Relaxed structures from a DFT study of interstitial Ta in GaAlSb2 (P-4m2)

They can include metastable forms and reference structures, such as a clean host or a free molecule. Learned potentials proposed many of the starting structures, and made any amorphous part.

A periodic cell (Al12Ga12Sb24Ta, charge +3, atomic moments summing to 1.2 μB), relaxed in r2SCAN+rVV10 with forces of up to 0.12 eV/Å left:
49
Lattice="-4.3383 -8.6766 -6.1288 4.3383 -8.6766 6.1288 -8.6766 4.3383 6.1288" pbc="T T T"
Al -6.518 -6.564 -3.069
Al -2.201 -10.962 -2.986
Sb -6.443 -4.354 -1.586
Sb -6.545 -8.675 -1.5
Sb -2.16 -8.66 -1.546
Sb -2.189 -4.266 -1.466
Sb -2.149 -13.088 -1.445
Ga -8.593 -4.338 -0.091
Ga -4.38 -8.699 -0.011
Ga -4.362 -4.355 0.054
Sb 0.042 -15.175 1.527
Sb -4.331 -10.854 1.51
Sb -0.009 -10.831 1.528
Sb -8.706 -6.519 1.515
Sb -4.327 -6.54 1.508
Sb -0.013 -6.516 1.521
Ta -10.839 -4.337 1.539
Sb -8.647 -2.156 1.492
Sb -4.348 -2.168 1.52
Sb -0.03 -2.183 1.555
Al -6.497 -10.804 3.05
Al -2.184 -10.818 3.055
Al -6.494 -6.478 3.057
Al -2.174 -6.518 3.067
Al -6.488 -2.206 3.093
Al -2.223 -2.155 3.114
Al -10.783 -2.046 3.123
Sb -6.525 -13.019 4.563
Sb -6.5 -8.655 4.573
Sb -2.165 -8.678 4.601
Sb 2.109 -8.664 4.582
Sb -6.468 -4.353 4.613
Sb -2.162 -4.348 4.584
Sb -6.528 -0.02 4.59
Ga 4.249 -8.707 6.075
Ga -8.607 -8.636 6.132
Ga -4.345 -8.633 6.085
Ga -8.616 -4.33 6.117
Ga -4.301 -4.349 6.13
Ga -0.036 -4.332 6.133
Ga -8.654 -0.023 6.127
Ga -4.395 -0.04 6.122
Ga -0.032 -8.671 6.157
Sb 0.014 -6.497 7.64
Sb -4.319 -6.506 7.651
Sb -4.329 -2.192 7.655
Al -2.153 -6.553 9.185
Al -6.488 -6.496 9.166
Al -6.5 -2.159 9.161

A periodic cell (Al12Ga12Sb24Ta, charge +1, atomic moments summing to 1.2 μB), relaxed in r2SCAN+rVV10:
49
Lattice="-4.3383 -8.6766 -6.1288 4.3383 -8.6766 6.1288 -8.6766 4.3383 6.1288" pbc="T T T"
Al -6.508 -6.555 -3.061
Al -2.197 -10.945 -2.999
Sb -2.134 -8.666 -1.58
Sb -6.488 -4.36 -1.552
Sb -2.157 -13.076 -1.472
Sb -6.533 -8.689 -1.516
Sb -2.182 -4.298 -1.469
Ga -4.333 -8.716 -0.051
Ga -8.69 -4.352 -0.138
Ga -4.361 -4.372 0.041
Sb -4.316 -10.861 1.488
Sb 0.013 -10.87 1.517
Sb -4.342 -6.562 1.502
Sb -8.722 -6.537 1.521
Sb 0.006 -6.529 1.517
Ta -10.863 -4.353 1.461
Sb -8.685 -2.174 1.509
Sb -4.354 -2.19 1.522
Sb 0.036 -15.172 1.561
Sb -0.026 -2.233 1.595
Al -2.166 -10.855 3.046
Al -6.491 -10.81 2.999
Al -6.516 -6.501 3.044
Al -2.171 -6.533 3.05
Al -6.518 -2.212 3.075
Al -2.215 -2.183 3.111
Al -10.807 -2.077 3.116
Sb -6.54 -13.028 4.426
Sb -6.509 -8.682 4.554
Sb -2.149 -8.7 4.582
Sb 2.175 -8.697 4.598
Sb -6.482 -4.366 4.603
Sb -2.167 -4.373 4.595
Sb -6.527 -0.029 4.573
Ga -8.624 -8.693 6.12
Ga -4.345 -8.703 6.066
Ga 0.003 -8.707 6.126
Ga -8.635 -4.357 6.123
Ga -4.316 -4.374 6.134
Ga -0.017 -4.371 6.138
Ga -8.655 -0.014 6.132
Ga -4.384 -0.026 6.103
Sb -4.335 -6.561 7.619
Sb 0.02 -6.547 7.636
Sb -4.341 -2.188 7.627
Al -2.162 -6.582 9.142
Al -6.481 -6.524 9.177
Al -6.491 -2.181 9.183
Ga -4.339 -4.402 12.2

A periodic cell (Al12Ga12Sb24Ta, charge -1), relaxed in r2SCAN+rVV10:
49
Lattice="-4.3383 -8.6766 -6.1288 4.3383 -8.6766 6.1288 -8.6766 4.3383 6.1288" pbc="T T T"
Al -6.492 -6.522 -3.054
Al -2.205 -10.856 -3.032
Sb -2.188 -12.998 -1.493
Sb -6.496 -8.687 -1.538
Sb -2.13 -8.649 -1.532
Sb -6.516 -4.354 -1.499
Sb -2.161 -4.348 -1.493
Ga -4.339 -13.028 0.047
Ga -4.316 -8.683 -0.024
Ga -4.327 -4.353 0.039
Ga -8.675 -4.35 -0.018
Ta -10.836 -4.335 1.432
Sb -4.343 -10.83 1.527
Sb -4.353 -6.531 1.536
Sb 0.018 -6.509 1.524
Sb -4.345 -2.176 1.536
Sb -0.019 -2.215 1.534
Sb -8.696 -2.089 1.504
Sb 0.015 -15.094 1.553
Sb 0.011 -10.84 1.552
Sb -8.742 -6.608 1.559
Al -6.55 -6.493 3.049
Al -6.517 -10.835 3.05
Al -2.182 -10.847 3.082
Al -2.159 -6.509 3.058
Al -6.543 -2.186 3.056
Al -2.164 -2.181 3.083
Al -10.828 -2.131 3.071
Sb -6.541 -13.03 4.483
Sb -6.525 -8.666 4.565
Sb -2.151 -8.671 4.601
Sb 2.198 -8.674 4.609
Sb -2.159 -4.35 4.613
Sb -6.496 -4.342 4.599
Sb -6.51 -0.02 4.575
Ga -8.67 -12.999 6.13
Ga -4.36 -8.658 6.075
Ga 0.019 -8.692 6.13
Ga -8.659 -8.644 6.126
Ga -4.324 -4.346 6.144
Ga -8.644 -0.005 6.134
Ga -4.35 -0.012 6.089
Ga -8.639 -4.343 6.152
Sb -4.338 -6.527 7.63
Sb -4.342 -2.162 7.628
Sb 0.008 -6.545 7.663
Al -6.479 -6.53 9.21
Al -2.168 -6.546 9.171
Al -6.489 -2.141 9.203

A periodic cell (Al12Ga12Sb24Ta, charge -1, atomic moments summing to 1 μB), relaxed in r2SCAN+rVV10:
49
Lattice="-4.3383 -8.6766 -6.1288 4.3383 -8.6766 6.1288 -8.6766 4.3383 6.1288" pbc="T T T"
Al -2.188 -10.913 -3.009
Al -6.501 -6.533 -3.043
Sb -2.115 -8.651 -1.6
Sb -6.487 -8.675 -1.495
Sb -6.488 -4.34 -1.512
Sb -2.173 -4.308 -1.452
Sb -2.164 -13.044 -1.448
Ga -8.676 -4.321 -0.057
Ga -4.261 -8.687 -0.01
Ga -4.341 -4.334 0.067
Ta -10.837 -4.336 1.409
Sb -4.336 -10.85 1.513
Sb 0.017 -10.835 1.523
Sb -8.747 -6.582 1.516
Sb -4.355 -6.518 1.531
Sb 0.014 -6.486 1.532
Sb -8.706 -2.073 1.52
Sb 0.026 -15.132 1.562
Sb -4.351 -2.169 1.558
Sb -0.005 -2.213 1.589
Al -6.516 -10.834 3.015
Al -6.556 -6.487 3.036
Al -2.166 -10.846 3.06
Al -2.167 -6.497 3.059
Al 2.178 -6.494 3.093
Al -6.544 -2.188 3.071
Al -2.178 -2.16 3.114
Al -10.825 -2.081 3.09
Sb -6.524 -13.025 4.445
Sb -6.527 -8.673 4.547
Sb -2.139 -8.673 4.586
Sb 2.193 -8.686 4.603
Sb -6.506 -4.35 4.602
Sb -2.164 -4.346 4.62
Sb -6.522 -0.009 4.575
Ga -8.629 -8.661 6.149
Ga -4.354 -8.662 6.055
Ga 0.024 -8.696 6.14
Ga -4.336 -4.355 6.139
Ga -8.656 -4.317 6.147
Ga -4.362 -0.034 6.098
Ga -0.016 -4.367 6.178
Ga -8.64 0.018 6.154
Sb -4.363 -6.536 7.613
Sb -4.362 -2.187 7.632
Sb 0.006 -6.543 7.663
Al -2.191 -6.549 9.146
Al -6.495 -6.528 9.209
Ga -4.33 -4.359 12.236

A periodic cell (Al12Ga12Sb24Ta, charge -3), relaxed in r2SCAN+rVV10:
49
Lattice="-4.3383 -8.6766 -6.1288 4.3383 -8.6766 6.1288 -8.6766 4.3383 6.1288" pbc="T T T"
Sb -4.794 -6.799 -4.337
Al -2.422 -6.809 -3.241
Al -6.83 -6.21 -2.731
Sb -2.17 -8.827 -1.557
Sb -2.212 -4.543 -1.59
Sb -2.068 -13.171 -1.463
Sb -6.534 -8.601 -1.507
Sb -6.7 -4.104 -1.15
Ga -4.287 -13.04 0.026
Ga -4.323 -8.672 0.001
Ga -4.313 -4.311 -0.011
Ga 0.115 -13.356 0.176
Ga -8.581 -3.658 1.061
Sb -8.757 -6.449 1.367
Sb 0.079 -2.203 1.418
Sb 0.014 -11.021 1.503
Sb -4.301 -10.841 1.521
Sb 0.043 -6.563 1.454
Sb -4.362 -6.503 1.542
Sb -4.352 -2.173 1.543
Sb -9.044 -0.911 1.841
Al -6.822 -2.426 2.714
Al -6.495 -10.992 3.01
Al -6.652 -6.48 2.953
Al -2.118 -6.44 3.001
Al -2.104 -2.057 2.985
Al -2.127 -10.91 3.101
Al -10.797 -6.693 3.054
Sb -5.82 -13.094 4.44
Sb -6.526 -8.7 4.404
Sb -6.507 -0.213 4.437
Sb -1.927 -8.631 4.489
Sb -2.092 -4.253 4.538
Sb 2.363 -8.794 4.637
Sb -6.522 -4.372 4.563
Ga -4.244 -8.434 5.683
Ga -8.28 -12.972 6.039
Ga -4.317 -4.236 6.031
Ga -8.647 -0.068 6.007
Ga -8.669 -4.471 6.126
Ga -4.414 -0.015 6.102
Ga 0.173 -8.664 6.198
Ta -6.44 -10.97 6.282
Sb -4.407 -6.407 7.488
Sb -4.349 -2.164 7.618
Sb -0.134 -6.496 7.726
Al -6.495 -6.639 9.186
Al -2.378 -6.555 9.232
Al -6.496 -2.299 9.207

A periodic cell (Al12Ga12Sb24Ta, charge -3, atomic moments summing to 1.1 μB), relaxed in r2SCAN+rVV10 with forces of up to 0.16 eV/Å left:
49
Lattice="-4.3383 -8.6766 -6.1288 4.3383 -8.6766 6.1288 -8.6766 4.3383 6.1288" pbc="T T T"
Sb -4.613 -6.977 -4.263
Al -6.733 -6.226 -2.837
Sb -2.237 -4.578 -1.563
Sb -2.126 -8.869 -1.504
Sb -6.543 -8.603 -1.537
Sb -2.079 -13.191 -1.445
Sb -6.765 -4.159 -1.179
Ga -12.68 -4.433 -0.113
Ga -4.306 -13.042 0.016
Ga -4.331 -8.689 -0.011
Ga -4.371 -4.348 -0.014
Ga 0.119 -13.381 0.184
Ga -8.734 -3.607 1.098
Sb -8.79 -6.409 1.379
Sb 0.049 -2.261 1.445
Sb 0.018 -11.063 1.521
Sb -4.316 -10.856 1.528
Sb 0.052 -6.575 1.456
Sb -4.376 -6.534 1.55
Sb -4.428 -2.21 1.555
Al -6.944 -2.356 2.684
Al -10.88 -2.512 2.93
Al -6.669 -6.502 2.964
Al -2.117 -6.452 2.979
Al -2.159 -2.077 2.981
Al -6.501 -10.94 3.057
Al -2.135 -10.942 3.105
Al -10.81 -6.716 3.074
Sb -1.83 -8.641 4.445
Sb -6.53 -0.177 4.422
Sb -5.911 -13.079 4.52
Sb -6.369 -8.661 4.477
Sb -6.553 -4.336 4.521
Sb -2.104 -4.268 4.529
Sb 2.359 -8.84 4.603
Ga -4.07 -8.171 5.674
Ga -4.341 -4.127 5.986
Ga -8.655 -0.092 6.013
Ga -4.423 0.048 6.082
Ga 0.206 -8.713 6.198
Ga -8.634 -4.501 6.167
Ta -6.594 -10.937 6.253
Sb -4.396 -6.237 7.543
Sb -4.334 -2.088 7.618
Sb -0.087 -6.518 7.691
Sb -4.755 -9.463 7.866
Al -6.48 -6.717 9.175
Al -2.328 -6.536 9.209
Al -6.487 -2.305 9.206

A periodic cell (Al12Ga12Sb24Ta, charge -2, atomic moments summing to 0.4 μB), relaxed in r2SCAN+rVV10:
49
Lattice="-4.3383 -8.6766 -6.1288 4.3383 -8.6766 6.1288 -8.6766 4.3383 6.1288" pbc="T T T"
Al -6.493 -6.524 -3.05
Al -2.205 -10.818 -3.026
Al -2.166 -6.497 -3.048
Sb -2.194 -12.988 -1.499
Sb -6.471 -8.684 -1.526
Sb -2.121 -8.64 -1.503
Sb -6.502 -4.346 -1.503
Sb -2.157 -4.347 -1.495
Ga -4.285 -8.678 0.017
Ga -8.664 -4.357 -0.012
Ga -4.322 -4.343 0.043
Ga 0.039 -8.675 0.055
Ta -10.835 -4.331 1.416
Sb -4.356 -10.852 1.524
Sb 0.016 -10.856 1.543
Sb -8.75 -6.62 1.547
Sb -4.366 -6.504 1.549
Sb 0.019 -6.481 1.527
Sb -0.017 -2.207 1.537
Sb -8.711 -2.079 1.506
Sb 0.011 -15.102 1.556
Sb -4.349 -2.184 1.551
Al -6.527 -10.855 3.042
Al -2.179 -10.849 3.068
Al -6.568 -6.494 3.052
Al -2.159 -6.499 3.056
Al 2.181 -6.471 3.082
Al -6.557 -2.188 3.054
Al -2.156 -2.173 3.088
Sb -6.514 -13.037 4.485
Sb -6.527 -8.679 4.558
Sb -2.134 -8.669 4.587
Sb 2.207 -8.672 4.585
Sb -6.514 -4.345 4.6
Sb -2.166 -4.346 4.618
Sb -6.509 -0.011 4.563
Ga -8.665 -12.997 6.117
Ga -8.666 -8.661 6.12
Ga -4.348 -8.665 6.065
Ga 0.042 -8.702 6.134
Ga -4.338 -4.351 6.139
Ga -8.638 0.014 6.134
Ga -4.34 -0.023 6.083
Ga -0.011 -4.365 6.175
Sb -4.354 -6.531 7.616
Sb -4.356 -2.177 7.626
Sb 0.007 -6.546 7.658
Al -6.485 -6.535 9.212
Al -2.177 -6.535 9.153

A periodic cell (Al12Ga12Sb24Ta, atomic moments summing to 0.6 μB), relaxed in r2SCAN+rVV10:
49
Lattice="-4.3383 -8.6766 -6.1288 4.3383 -8.6766 6.1288 -8.6766 4.3383 6.1288" pbc="T T T"
Al -6.505 -6.546 -3.066
Al -2.187 -10.97 -3.04
Sb -2.128 -8.674 -1.631
Sb -2.156 -13.066 -1.456
Sb -6.524 -8.696 -1.532
Sb -6.513 -4.363 -1.525
Sb -2.177 -4.333 -1.457
Ga -4.311 -8.713 -0.075
Ga -8.693 -4.342 -0.072
Ga -4.358 -4.366 0.044
Ta -10.839 -4.357 1.427
Sb -4.325 -10.848 1.493
Sb 0.014 -10.845 1.526
Sb -8.734 -6.594 1.519
Sb -4.335 -6.564 1.498
Sb 0.017 -6.55 1.518
Sb -4.355 -2.186 1.529
Sb -8.686 -2.103 1.501
Sb 0.033 -15.14 1.553
Sb -0.011 -2.256 1.578
Al -6.499 -10.83 3.016
Al -6.529 -6.508 3.016
Al -2.163 -6.53 3.047
Al -2.173 -10.86 3.057
Al -6.531 -2.206 3.061
Al -2.194 -2.189 3.091
Al -10.804 -2.067 3.06
Sb -6.557 -13.034 4.443
Sb -6.517 -8.675 4.545
Sb -2.15 -8.694 4.586
Sb 2.192 -8.704 4.62
Sb -6.483 -4.37 4.583
Sb -2.163 -4.369 4.598
Sb -6.526 -0.037 4.573
Ga -8.617 -8.667 6.138
Ga -4.357 -8.668 6.056
Ga 0.007 -8.705 6.127
Ga -8.647 -4.358 6.099
Ga -4.321 -4.369 6.136
Ga -8.645 -0.037 6.147
Ga -4.378 -0.042 6.092
Ga -8.676 4.288 6.125
Ga -0.012 -4.375 6.157
Sb -4.348 -6.549 7.62
Sb -4.343 -2.19 7.626
Sb 0.003 -6.554 7.653
Al -2.18 -6.573 9.158
Al -6.484 -6.541 9.202
Al -6.486 -2.183 9.204

A periodic cell (Al12Ga12Sb24Ta, charge +2, atomic moments summing to 1.8 μB), relaxed in r2SCAN+rVV10:
49
Lattice="-4.3383 -8.6766 -6.1288 4.3383 -8.6766 6.1288 -8.6766 4.3383 6.1288" pbc="T T T"
Al -6.512 -6.549 -3.054
Al -2.168 -10.933 -2.977
Al -2.133 -6.407 -2.991
Sb -6.448 -4.341 -1.57
Sb -2.168 -13.073 -1.465
Sb -6.535 -8.675 -1.504
Sb -2.159 -8.661 -1.535
Sb -2.168 -4.273 -1.47
Ga -8.599 -4.358 -0.091
Ga -4.367 -8.687 -0.009
Ga -4.344 -4.351 0.048
Sb 0.031 -15.157 1.547
Sb -4.329 -10.849 1.508
Sb 0.003 -10.839 1.525
Sb -8.7 -6.538 1.524
Sb -4.337 -6.532 1.517
Sb -0.012 -6.511 1.52
Ta -10.84 -4.337 1.488
Sb -8.668 -2.16 1.501
Sb -4.339 -2.169 1.522
Sb -0.005 -2.172 1.553
Al -6.5 -10.807 3.044
Al -2.175 -10.822 3.052
Al -6.502 -6.483 3.061
Al -2.175 -6.516 3.068
Al -6.495 -2.208 3.078
Al -2.2 -2.154 3.105
Sb -6.533 -13.018 4.54
Sb -6.511 -8.66 4.574
Sb -2.17 -8.68 4.603
Sb 2.108 -8.67 4.585
Sb -6.48 -4.35 4.612
Sb -2.159 -4.346 4.588
Sb -6.523 -0.025 4.583
Ga -8.63 -8.65 6.125
Ga -4.356 -8.653 6.088
Ga 4.25 -8.674 6.07
Ga -8.629 -4.337 6.125
Ga -4.308 -4.347 6.128
Ga -0.027 -4.342 6.144
Ga -8.644 -0.01 6.134
Ga -4.384 -0.037 6.113
Ga -0.033 -8.675 6.155
Sb -4.323 -6.514 7.644
Sb -4.335 -2.185 7.649
Sb 0.014 -6.506 7.654
Al -2.157 -6.555 9.183
Al -6.487 -6.502 9.173
Al -6.504 -2.163 9.171

A periodic cell (Al12Ga12Sb24Ta, charge +3, atomic moments summing to 1.2 μB), relaxed in r2SCAN+rVV10:
49
Lattice="-4.3383 -8.6766 -6.1288 4.3383 -8.6766 6.1288 -8.6766 4.3383 6.1288" pbc="T T T"
Al -6.412 -6.508 -3.056
Sb -2.077 -13.034 -1.531
Sb -6.489 -8.68 -1.516
Sb -2.106 -8.686 -1.503
Sb -2.115 -4.351 -1.503
Sb -6.497 -4.345 -1.516
Ga -4.263 -12.874 0.044
Ga -8.644 -8.671 0.012
Ga -4.29 -8.675 -0.039
Ga -8.649 -4.376 0.026
Ga -4.3 -4.374 -0.045
Ga -12.937 -4.324 0.033
Sb 0.037 -10.883 1.523
Sb -8.637 -6.532 1.54
Sb -4.348 -6.524 1.51
Sb 0.031 -6.524 1.516
Sb -8.628 -2.202 1.52
Sb 0.047 -2.163 1.522
Sb 0.087 -15.208 1.561
Sb -4.303 -10.785 1.585
Sb -4.303 -2.282 1.6
Al -2.183 -6.519 3.008
Al -6.492 -10.88 3.109
Al -2.091 -10.863 3.078
Al 2.171 -10.87 3.077
Al -10.812 -6.491 3.056
Al -6.489 -6.52 3.089
Al -10.76 -2.181 3.092
Al -6.508 -2.171 3.096
Al -2.079 -2.149 3.068
Sb -6.458 -13.048 4.609
Sb -6.463 -8.693 4.605
Sb -2.173 -8.668 4.64
Sb 2.211 -8.677 4.627
Sb -6.46 -4.348 4.606
Sb -2.131 -4.348 4.615
Sb -6.461 -0.022 4.628
Ta 0.052 -6.526 4.751
Ga -8.617 -4.398 6.143
Ga -8.63 0.031 6.147
Ga 0.017 -8.854 6.205
Ga -8.59 -8.733 6.179
Ga -4.357 -8.682 6.201
Ga -4.328 -4.408 6.152
Sb -4.249 -2.204 7.612
Sb -4.322 -6.523 7.693
Sb 0.045 -6.518 7.673
Al -6.407 -2.173 9.118
Al -2.167 -6.541 9.217

A periodic cell (Al12Ga12Sb24Ta, charge +1, atomic moments summing to 1.2 μB), relaxed in r2SCAN+rVV10 with forces of up to 0.17 eV/Å left:
49
Lattice="-4.3383 -8.6766 -6.1288 4.3383 -8.6766 6.1288 -8.6766 4.3383 6.1288" pbc="T T T"
Ga -4.326 -8.679 -6.061
Al -6.467 -6.496 -3.044
Al -2.184 -6.532 -3.037
Sb -2.119 -13.032 -1.548
Sb -6.515 -8.7 -1.518
Sb -2.173 -8.73 -1.506
Sb -2.145 -4.363 -1.491
Sb -6.501 -4.323 -1.521
Ta -4.347 -10.938 -1.403
Ga 0.013 -12.985 0.042
Ga -0.002 -8.719 0.037
Ga -8.673 -4.299 -0.003
Ga -4.33 -4.243 -0.006
Ga -4.359 -8.544 0.098
Ga 0.009 -4.37 0.059
Sb 0.008 -15.172 1.536
Sb -8.623 -6.485 1.487
Sb 0.004 -6.547 1.539
Sb -4.335 -6.383 1.54
Sb -4.394 -2.079 1.503
Sb 0.02 -10.852 1.574
Sb -4.347 -10.672 1.644
Sb -8.686 -2.166 1.558
Sb -0.005 -2.193 1.597
Al -10.75 -6.559 3.036
Al -2.262 -2.218 3.047
Al 2.192 -10.869 3.115
Al -6.541 -10.839 3.11
Al -2.137 -10.823 3.101
Al -6.502 -6.513 3.101
Al -2.156 -6.528 3.057
Al 2.153 -6.545 3.091
Al -6.526 -2.158 3.107
Sb -6.52 -13.006 4.635
Sb -6.508 -8.677 4.639
Sb -2.188 -8.658 4.629
Sb 2.191 -8.695 4.646
Sb -2.292 -4.355 4.557
Sb -6.522 -4.34 4.625
Sb -6.508 0.013 4.636
Ga -0.005 -8.598 6.105
Ga -4.347 -8.674 6.176
Ga -0.055 -4.362 6.215
Ga -4.38 -4.333 6.19
Ga -4.348 -0.027 6.174
Sb -4.339 -6.507 7.684
Sb 0.001 -6.49 7.701
Sb -4.354 -2.174 7.693
Al -2.189 -6.491 9.238

A periodic cell (Al12Ga12Sb24Ta, charge +3, atomic moments summing to 1.2 μB), relaxed in r2SCAN+rVV10:
49
Lattice="-4.3383 -8.6766 -6.1288 4.3383 -8.6766 6.1288 -8.6766 4.3383 6.1288" pbc="T T T"
Al -6.522 -6.529 -3.063
Sb -2.147 -13.017 -1.542
Sb -6.481 -8.689 -1.525
Sb -2.172 -8.673 -1.535
Sb -6.467 -4.363 -1.536
Sb -2.177 -4.338 -1.538
Ga -4.329 -8.668 -0.009
Ga -8.645 -8.639 0.001
Ga -4.322 -4.368 0.013
Ga -8.613 -4.316 0.012
Ga -0.007 -0.166 0.047
Sb 0.026 -15.185 1.52
Sb -4.271 -10.873 1.466
Sb -8.647 -6.491 1.502
Sb -4.316 -6.53 1.521
Sb -0.033 -6.507 1.484
Sb -8.611 -2.191 1.544
Sb -4.309 -2.189 1.5
Sb 0.016 -10.775 1.564
Sb 0.017 -2.265 1.581
Al -6.425 -10.851 2.98
Al -10.774 -6.478 3.046
Al -6.491 -6.488 3.038
Al -2.172 -10.874 3.09
Al -2.169 -6.51 3.07
Al -10.773 -2.164 3.054
Al -6.441 -2.177 3.075
Al -2.189 -2.163 3.076
Sb -6.485 -13.015 4.611
Sb -6.432 -8.689 4.587
Sb -2.149 -8.685 4.582
Sb 2.142 -8.663 4.613
Sb -6.46 -4.345 4.609
Sb -2.138 -4.339 4.589
Sb -6.467 -0.01 4.61
Ta -8.644 -10.852 4.719
Ga -4.295 -4.393 6.13
Ga -0.002 -4.399 6.13
Ga -8.648 -4.326 6.07
Ga -8.658 -0.014 6.062
Ga -4.267 -8.727 6.169
Ga -0.041 -8.671 6.176
Ga -8.624 -8.527 6.153
Sb -4.316 -6.537 7.636
Sb -4.325 -2.181 7.629
Sb -0.003 -6.516 7.672
Al -6.545 -2.179 9.11
Al -6.449 -6.519 9.184
Al -2.182 -6.528 9.189

A periodic cell (Al24Ga24Sb48Ta, charge +1, atomic moments summing to 1.2 μB), relaxed in r2SCAN+rVV10:
97
Lattice="8.6766 0 -12.2576 4.3383 13.0149 -6.1288 8.6766 4.3383 12.2576" pbc="T T T"
Sb 10.846 8.68 -13.789
Sb 10.817 13.024 -13.772
Sb 15.188 13.024 -13.838
Ga 8.694 4.353 -12.282
Ga 12.998 13.024 -12.292
Ga 12.988 8.676 -12.231
Sb 8.675 10.832 -10.753
Sb 8.682 2.219 -10.693
Sb 8.679 6.507 -10.743
Sb 13.009 6.494 -10.73
Sb 13.009 10.868 -10.742
Sb 17.35 15.185 -10.73
Al 6.493 2.165 -9.173
Al 10.838 6.52 -9.195
Al 10.832 10.842 -9.203
Al 15.174 10.863 -9.197
Al 10.832 2.284 -9.14
Sb 6.503 13.023 -7.829
Sb 6.508 4.347 -7.661
Sb 6.498 8.663 -7.677
Sb 15.169 8.689 -7.669
Sb 10.862 13.019 -7.655
Sb 10.845 4.399 -7.586
Sb 10.845 8.686 -7.646
Sb 15.173 13.023 -7.647
Ga 8.661 13.026 -6.252
Ga 8.651 8.681 -6.156
Ga 8.649 4.349 -6.103
Ga 13.039 4.349 -6.102
Ga 13.018 8.673 -6.125
Ga 13.02 13.019 -6.099
Ga 17.345 13.016 -6.129
Ta 6.487 13.022 -4.674
Sb 4.338 2.196 -4.629
Sb 8.679 2.162 -4.607
Sb 4.337 6.517 -4.62
Sb 8.669 6.529 -4.599
Sb 13.027 6.514 -4.585
Sb 4.337 10.803 -4.558
Sb 8.64 10.838 -4.584
Sb 12.996 10.839 -4.602
Sb 17.335 10.848 -4.617
Sb 13.003 15.2 -4.602
Sb 17.347 15.179 -4.602
Al 6.495 2.179 -3.078
Al 10.843 2.173 -3.06
Al 6.496 6.506 -3.069
Al 10.845 6.519 -3.064
Al 15.207 6.526 -3.061
Al 15.173 10.847 -3.067
Al 10.833 10.859 -3.052
Al 19.513 10.872 -3.095
Al 15.176 15.19 -3.061
Al 6.485 10.747 -3.007
Al 10.843 15.181 -3.049
Al 19.499 15.202 -3.039
Sb 2.166 4.368 -1.552
Sb 6.512 4.337 -1.525
Sb 10.855 4.348 -1.528
Sb 15.172 4.341 -1.52
Sb 6.506 8.628 -1.461
Sb 10.84 8.685 -1.523
Sb 15.188 8.684 -1.519
Sb 10.857 13.018 -1.526
Sb 15.183 13.016 -1.534
Ga 4.32 4.345 -0.031
Ga 8.686 4.346 -0.005
Ga 13.006 4.34 0.026
Ga 8.695 8.678 0.028
Ga 13.014 8.684 -0.005
Ga 8.695 13.025 -0.019
Ga 13.025 13.009 -0.009
Ga 17.354 13.007 -0.02
Sb 4.313 2.191 1.548
Sb 8.686 6.503 1.533
Sb 13.019 6.52 1.522
Sb 13.004 10.848 1.516
Sb 8.664 10.866 1.517
Sb 13.004 15.179 1.497
Al 15.18 10.835 3.04
Al 15.176 15.13 3.014
Al 6.508 6.513 3.059
Al 10.854 6.512 3.07
Al 10.838 10.86 3.056
Al 10.856 15.174 3.059
Sb 6.503 4.347 4.6
Sb 10.844 4.343 4.605
Sb 10.836 8.689 4.591
Sb 10.839 13.019 4.608
Ga 8.675 4.342 6.118
Ga 12.993 4.343 6.145
Ga 8.663 8.692 6.101
Ga 13.01 8.697 6.1
Ga 13.025 13.012 6.104
Sb 8.668 6.525 7.619
Al 10.839 6.577 9.139
Ga 8.674 4.334 12.18
